Computed values

DFT-HSE06 run on bixbyite indium oxide (space group Ia-3, #206), point defect Ge_In, indium site of S6 point symmetry, defect with charge +1 e finished: minimum principal value of the onsite force-constant tensor Φii of the germanium atom = 17.1 eV/Å², Ge self-force constant in the principal direction of intermediate stiffness = 22.6 eV/Å², on-site force constant of Ge along the stiffest direction = 22.6 eV/Å²
DFT-HSE06 run on w-aluminum nitride, point defect Ge_Al, charge state -1 finished: minimum principal value of the onsite force-constant tensor Φii of the germanium atom = 12.3 eV/Å², Ge self-force constant in the principal direction of intermediate stiffness = 12.3 eV/Å², on-site force constant of Ge along the stiffest direction = 17.0 eV/Å²
DFT-HSE06 run on 3C-silicon carbide, point defect Ge_C, q = +2, spin state 2S = 2 (remark: rough, as its electronic state depends on the k-points) finished: minimum principal value of the onsite force-constant tensor Φii of the germanium atom = 15.9 eV/Å², Ge self-force constant in the principal direction of intermediate stiffness = 15.9 eV/Å², on-site force constant of Ge along the stiffest direction = 25.6 eV/Å²
DFT-HSE06 run on argutite (germanium dioxide) finished: minimum principal value of the onsite force-constant tensor Φii of the germanium atom = 23.2 eV/Å², Ge self-force constant in the principal direction of intermediate stiffness = 25.6 eV/Å², on-site force constant of Ge along the stiffest direction = 39.7 eV/Å²